DFT results

monoclinic HfO2 (space group P21/c), S on O's site next to a vacancy of O, charge +1, spin 1/2, on the O site with 3 Hf at a mean 2.08 Å and the O site with 3 Hf at a mean 2.08 Å, about C1 symmetry, nucleus: Hf with 6 O at 2.04 to 2.22 Å, with the most spin / HSE06 (remark: hardly checked against measurements for such a metal; the orbital term is left out, and may be large; the isotropic part lacks core polarization) / ¹⁷⁷Hf Fermi contact hyperfine interaction: 88.4 MHz / ¹⁷⁷Hf dipolar HFC A_dip (A∥ = A_iso + 2A_dip): 11.0 MHz